Computed values

With PBEsol, we obtain for a (11-20) surface slab of Pt2Ag (~12 Å thick ({110} of the parent cubic lattice), outermost Ag replaced by Au) a mean nearest-neighbour distance of 2.694 Å, a vertical distance between the top and bottom atoms of 11.17 Å and a separation between a replacement atom and the closest atom in the rest of the thin film of 2.725 Å.

With AM05, we obtain for monoclinic Pd8Bi3P (Cm) an electronic density of states near the Fermi level (within about 0.4 eV) of 0.394 states/eV per atom.

With PET-OMAD-S (machine-learned potential), we obtain for a (100)-oriented tetragonal Zr2WGe2 surface (P4/mbm) (13.6 Å thick) a specific surface energy of 2.29 J/m².

With optPBE-vdW, we obtain for Cd4AtCl7 (P1) (remark: doubtful: it includes the strain energy of another functional's geometry) a mixing enthalpy with respect to I-42d CdAt2 and I-42d CdCl2 of 10.33 meV atom⁻¹.

Calculations on a (010)-oriented monoclinic CuSnBiTe3 surface (P21/m) (8.5 Å thick) with HSE06 yield a calculated electronic band gap of 1.19 eV.

Calculations on the (10-11) surface of Rh2Pd3 (R-3m) (9.4 Å film) with HSE03 yield a calculated electronic band gap of 0.00 eV.

With HSE06, we obtain for a (100) surface slab of CaFeNiAs2 (~8 Å thick, outermost As replaced by Sb) a magnetization M of 0.62 μ_B/atom.

Calculations on orthorhombic CdMg3S3Se (Amm2) with PBEsol yield a directionally averaged hole effective mass (harmonic mean) of 0.471 m₀.